We ran ωB97M-V//ωB97X-D3(BJ) on the gas-phase dissociative electron attachment e⁻ + Si(NMe2)2(OH) → Si(NMe2)(OH) + NMe2⁻ (remark: not checked against measurements) and found that its 0 K thermochemical threshold energy is 1.24 eV.

We ran PBE0-D3(BJ)//ωB97X-D3(BJ) on the gas-phase dissociative electron attachment e⁻ + Cu(hfac)(vtms) → Cu(vtms)⁻ (as loosely held pieces) + hfac (hfac: hexafluoroacetylacetonato, vtms: vinyltrimethylsilane) (remark: not checked against measurements) and found that its 0 K thermochemical threshold energy is 4.14 eV.

When the process e⁻ + Si₂H₅(NiPr₂) → SiH₂(NiPr₂)⁻ + SiH₃ (DEA, gas phase) (parent molecule: (diisopropylamino)disilane) is calculated with ωB97M-V//ωB97X-D3(BJ) (remark: not checked against measurements), the 0 K thermochemical threshold energy is 2.01 eV.

When the gas-phase dissociative ionization e⁻ + CF3C≡CF → C3F3⁺ + F + 2 e⁻ (parent molecule: tetrafluoropropyne) is calculated with r2SCAN-D4//ωB97X-D3(BJ), the 0 K thermochemical threshold energy is 12.79 eV.

We ran r2SCAN-D4//ωB97X-D3(BJ) on the gas-phase dissociative electron attachment e⁻ + 1-C6H12 → CH3CH2CHCH2CHCH2⁻ + H (parent molecule: 1-hexene) (remark: not checked against measurements) and found that its 0 K thermochemical threshold energy is 3.92 eV.

We ran ωB97M-V//ωB97X-D3(BJ) on the gas-phase dissociative ionization e⁻ + Zn(OSiMe3)2 → Zn(OSiMe3)⁺ (rearranged) + OSiMe3 + 2 e⁻ (remark: not checked against measurements) and found that its 0 K thermochemical threshold energy is 10.43 eV.

We ran r2SCAN-D4//ωB97X-D3(BJ) on the gas-phase ion-pair formation e⁻ + GaMe(NH2) → GaMe⁺ + NH2⁻ + e⁻ (remark: not checked against measurements) and found that its 0 K thermochemical threshold energy is 9.37 eV.

When the gas-phase dissociative electron attachment e⁻ + Co(OAc) → Co + OAc⁻ is calculated with r2SCAN-D4//ωB97X-D3(BJ) (remark: not checked against measurements), the 0 K thermochemical threshold energy is 0.66 eV.

We ran CCSD(T)//ωB97X-D3(BJ) on the gas-phase dissociative electron attachment e⁻ + iBu → iPr + CH2⁻ (parent molecule: isobutyl radical) (remark: not checked against measurements) and found that its 0 K thermochemical threshold energy is 3.45 eV.

We ran CCSD(T)//ωB97X-D3(BJ) on the dissociative attachment of a free electron to IrO₂(OH) (gas phase, products IrO(OH)⁻ and O) (remark: not checked against measurements; a large triples correction) and found that its 0 K thermochemical threshold energy is 2.64 eV.

When the gas-phase dissociative ionization e⁻ + Mo(NtBu)2Me → Mo(NtBu)Me⁺ + NtBu + 2 e⁻ is calculated with ωB97M-V//ωB97X-D3(BJ) (remark: not checked against measurements), the 0 K thermochemical threshold energy is 11.03 eV.

We ran B2GP-PLYP-D3(BJ)//ωB97X-D3(BJ) on the SiHI₂⁺ + F + 2e⁻ channel in electron ionization of gaseous SiHFI₂ (remark: not checked against measurements) and found that its 0 K thermochemical threshold energy is 13.55 eV.

When the gas-phase dissociative electron attachment e⁻ + MoO2(OEt) → MoO2 + OEt⁻ is calculated with PBE0-D3(BJ)//ωB97X-D3(BJ) (remark: not checked against measurements), the 0 K thermochemical threshold energy is 2.84 eV.

When the gas-phase dissociative electron attachment e⁻ + Al(tBu)Cl2 → AlCl2⁻ + tBu is calculated with r2SCAN-D4//ωB97X-D3(BJ) (remark: not checked against measurements), the 0 K thermochemical threshold energy is 0.56 eV.

We ran ωB97M-V//ωB97X-D3(BJ) on the gas-phase ion-pair formation e⁻ + GeCl2(NMe2) → GeCl(NMe2)⁺ + Cl⁻ + e⁻ (remark: not checked against measurements) and found that its 0 K thermochemical threshold energy is 6.69 eV.

When the gas-phase ion-pair formation e⁻ + Me2SO → CH3SO⁻ + CH3⁺ + e⁻ (parent molecule: dimethyl sulfoxide) is calculated with PBE0-D3(BJ)//ωB97X-D3(BJ) (remark: not checked against measurements), the 0 K thermochemical threshold energy is 11.30 eV.

We ran PBE0-D3(BJ)//ωB97X-D3(BJ) on the gas-phase dissociative electron attachment e⁻ + SiCl(NH2) → Si(NH2)⁻ + Cl (remark: not checked against measurements; a ground state's spin is unsure) and found that its 0 K thermochemical threshold energy is 4.35 eV.

When the dissociative attachment of a free electron to GeF₃Cl (gas phase, products GeF₂Cl⁻ and F) is calculated with B2GP-PLYP-D3(BJ)//ωB97X-D3(BJ) (remark: not checked against measurements), the 0 K thermochemical threshold energy is 1.45 eV.

When the gas-phase dissociative ionization e⁻ + Al(NMe3) → Al + NMe3⁺ + 2 e⁻ is calculated with CCSD(T)//ωB97X-D3(BJ) (remark: not checked against measurements), the 0 K thermochemical threshold energy is 8.48 eV.

We ran ωB97M-V//ωB97X-D3(BJ) on the gas-phase dissociative ionization e⁻ + AlMe2(NMe2) → AlMe2 + NMe2⁺ + 2 e⁻ (remark: not checked against measurements; a ground state's spin is unsure; the ion is taken intact, though it has a lower isomer) and found that its 0 K thermochemical threshold energy is 12.97 eV.

We ran ωB97M-V//ωB97X-D3(BJ) on the electron-induced dipolar dissociation of gaseous AsOCl₃ into O⁻ and AsCl₃⁺ (remark: not checked against measurements) and found that its 0 K thermochemical threshold energy is 11.76 eV.

We ran r2SCAN-D4//ωB97X-D3(BJ) on the gas-phase dissociative ionization e⁻ + P(OMe)2 → P(OMe)⁺ + OCH3 + 2 e⁻ (remark: not checked against measurements) and found that its 0 K thermochemical threshold energy is 11.43 eV.

We ran B2GP-PLYP-D3(BJ)//ωB97X-D3(BJ) on the gas-phase dissociative ionization e⁻ + HNEt2 → CH3CH2NHCH2 + CH3⁺ + 2 e⁻ (parent molecule: diethylamine) (remark: this method's mean absolute error is over its lab check's limit) and found that its 0 K thermochemical threshold energy is 13.13 eV.

When the gas-phase DEA channel V(NH₂)₃ + e⁻ → V(NH₂)₂ + NH₂⁻ is calculated with B2GP-PLYP-D3(BJ)//ωB97X-D3(BJ) (remark: not checked against measurements), the 0 K thermochemical threshold energy is 2.77 eV.

When the electron-induced dipolar dissociation of gaseous HfFCl into Cl⁻ and HfF⁺ is calculated with ωB97M-V//ωB97X-D3(BJ) (remark: not checked against measurements; spin-contaminated), the 0 K thermochemical threshold energy is 8.58 eV.

When the gas-phase dissociative ionization e⁻ + GaMe3(PMe3) → GaMe2(PMe3) + CH3⁺ + 2 e⁻ is calculated with ωB97M-V//ωB97X-D3(BJ) (remark: not checked against measurements), the 0 K thermochemical threshold energy is 13.01 eV.

When the gas-phase dissociative ionization e⁻ + InCpCl2 → InCpCl + Cl⁺ + 2 e⁻ is calculated with PBE0-D3(BJ)//ωB97X-D3(BJ) (remark: not checked against measurements), the 0 K thermochemical threshold energy is 16.57 eV.

When the loss of F⁻ from Si(SiH₃)F on gas-phase electron attachment to leave neutral Si(SiH₃) is calculated with B2GP-PLYP-D3(BJ)//ωB97X-D3(BJ) (remark: not checked against measurements), the 0 K thermochemical threshold energy is 2.56 eV.

We ran r2SCAN-D4//ωB97X-D3(BJ) on the gas-phase dissociative electron attachment e⁻ + SnMe3(dmp) → SnMe3⁻ + dmp (dmp: 3-dimethylaminopropyl) (remark: not checked against measurements) and found that its 0 K thermochemical threshold energy is 1.09 eV.

When the gas-phase dissociative ionization e⁻ + Se(vinyl)Cl → Se(vinyl) + Cl⁺ + 2 e⁻ is calculated with PBE0-D3(BJ)//ωB97X-D3(BJ) (remark: not checked against measurements), the 0 K thermochemical threshold energy is 15.54 eV.

When the gas-phase dissociative ionization e⁻ + SnH2(PMe3) → SnH2 + PMe3⁺ + 2 e⁻ is calculated with PBE0-D3(BJ)//ωB97X-D3(BJ) (remark: not checked against measurements), the 0 K thermochemical threshold energy is 8.88 eV.

We ran B2GP-PLYP-D3(BJ)//ωB97X-D3(BJ) on the loss of Br⁻ from ReBr₃ on gas-phase electron attachment to leave neutral ReBr₂ (remark: not checked against measurements) and found that its 0 K thermochemical threshold energy is -0.38 eV.